Calculated properties

Ti₂CuAl₃ in R3̄m, No. 166 was studied in HSE06, where its volume equals 15.2 A^3/atom.
Within PBEsol, CuNiGaAl in P4mm is found to have a volume of 12.3 A^3/atom.